With rev-vdW-DF2, we obtain for GaCl3 adsorbed on Ru(0001)-(2×2)-O with 0.25 ML O in hcp hollows (adsorbed as the whole molecule, 0.99 per square nanometre) (remark: at best metastable, as a reacted form is lower in r2SCAN+rVV10) a closest bonding distance of adsorbate Cl to surface Ru of 2.47 Å.
Calculations on Cl adatom on a bare RuO2(110) slab (adsorbate density 0.85 nm^-2) with RPBE (remark: the slab's magnetism is unchecked) yield a closest bonding distance of adsorbate Cl to surface Ru of 2.32 Å.
With rev-vdW-DF2, we obtain for SiCl4 adsorbed at the bare (110) facet of RuAl (adsorbed as the whole molecule, 1.00 per square nanometre) (remark: at best metastable, as a reacted form is lower in r2SCAN+rVV10) a closest bonding distance of adsorbate Cl to surface Ru of 2.62 Å.